First-principles data

Formula	Symmetry	Theory	Computed energy band gap [eV]	expt.
BiNbO4	Pbcn	DD-r2SCANH with spin-orbit coupling	3.64	BiNbO4 (phase not stated): band gap = 3.5 eV
Ag8HfGe3Se4S8	Cm	r2SCANh	1.56	-
Na15Ba12MoAs16	Cm	r2SCAN+rVV10	0.00	-
InGa32Al15O72	P3	HSE06	5.32	-